DFT results

Ti6NiPt (F4132) (2 + 2 superlattice) was studied in r²SCAN, where its density of states within about 0.4 eV of the Fermi level equals 1.219 states/eV per atom.
Ti4Ag (I4/mmm, tetragonal) was studied in GGA-PBEsol, where its density of states within about 0.4 eV of the Fermi level equals 1.165 states/eV per atom.
Ta4VW (Pmmm, orthorhombic) (superlattice, 1/1 stacking) was studied in r2SCAN+D3(BJ)-ATM, where its density of states within about 0.4 eV of the Fermi level equals 1.178 states/eV per atom.
ordered Cr2Mn3Al0.5In0.5 (P4/mmm, tetragonal) (superlattice, 1/1 stacking) was studied in SOGGA, where its density of states within about 0.4 eV of the Fermi level equals 0.951 states/eV per atom.
Within r2SCAN+D3(BJ), NbPt3 (I4/mmm, tetragonal) is found to have a density of states within about 0.4 eV of the Fermi level of 0.503 states/eV per atom.
CrWNi6 (P4/mmm) (1 + 1 superlattice) was studied in LAK, where its density of states within about 0.4 eV of the Fermi level equals 1.390 states/eV per atom.
Within r2SCAN+SOC, orthorhombic VIr is found to have a density of states within about 0.4 eV of the Fermi level of 0.648 states/eV per atom.
CaLiGa3 (I-4m2, tetragonal) was studied in revTPSS, where its density of states within about 0.4 eV of the Fermi level equals 0.353 states/eV per atom.
Within LAK, CaRhO (P42/mmc, tetragonal) is found to have a density of states within about 0.4 eV of the Fermi level of 0.640 states/eV per atom.
Within revTPSS, ZrCrV4C2 (Amm2, orthorhombic) (superlattice, 1/1 stacking) is found to have a density of states within about 0.4 eV of the Fermi level of 0.733 states/eV per atom.
Cu3Au-type NbIr3 was studied in GGA-PBEsol, where its density of states within about 0.4 eV of the Fermi level equals 0.430 states/eV per atom.
Within rVV10, 1T-titanium disulfide (P-3m1, trigonal) is found to have a density of states within about 0.4 eV of the Fermi level of 0.252 states/eV per atom.